Simulation summary

| Formula | Symmetry | Theory | Calculated bandgap [eV] |
|---|---|---|---|
| LiTaO2 | P63/mmc, no. 194 | HISS | 3.01 |